- rhombohedral Ca4Se3 (R-3m, no. 166): optPBE-vdW volume 29 Å³ per atom
- Ga4AsSb3 (I-42m): vdW-DF-C09 formation energy -0.2 eV per atom